Computed values

ZnHgS<sub>2</sub> (P3m1) by HSE06 (remark: without LO-TO splitting) => highest phonon wavenumber at q = 0 (without LO–TO splitting) 331 1/cm
AlBAs2 (R3m) by TASK => calculated bandgap 1.18 eV
TiMoCu<sub>2</sub>Ge<sub>4</sub> (P4mm) by r²SCAN => formation enthalpy -0.18 eV per atom
Ir<sub>2</sub>RhPt (I-4m2) by PBEsol => Debye temperature from elastic constants 422.3 K
Zr<sub>4</sub>Cu<sub>3</sub>PdAl<sub>4</sub> (P2/m) by r²SCAN => net magnetic moment μ 0.33 μB per atom
KAg<sub>3</sub>ZrSe<sub>4</sub> (P-43m), uniaxial [110] strain of -0.8% by HISS => min. optical phonon freq. at Γ (imag. as negative) 39.31 1/cm
Pb<sub>2</sub>MgSnSe<sub>4</sub> (P2/m) by LDA => volume 25.8 Å³/atom
Cs2GeF4Br2 (I4/mmm) by LDA => volume 25.6 Å³/atom